Simulation summary

crystal, system, theory, remark, result
"cobalt-doped ZrO2 in the polar Pca2_1 phase, Co on 3.12% of cation sites with compensating V_O on 1.56% of O sites", "unstressed, one Zr31CoO63 SQS, uniform polarization inversion, SA-type oxygen displacement across the cation planes, Pbcm structure on the path", DFT-LDA, the same calculation in r2SCAN+rVV10 missed its lab check; real films switch at far lower fields, "intrinsic switching field from the maximum slope of the energy path, forward 13.6 MV/cm; Ec (intrinsic, max. path slope, backward) 13.6 MV/cm"
polar orthorhombic (Pca21) Hf0.5Zr0.5O2 with Ti on 18.8% of the cation sites, "stress-free, one quasi-random Hf13Zr13Ti6O64 cell, single domain, axis 1 the long one and 3 along the polarization as counted from fluorite", DFT-LDA, not checked against measurements, second-order elastic constant C44 84 GPa; second-order elastic constant C55 82 GPa; second-order elastic constant C66 129 GPa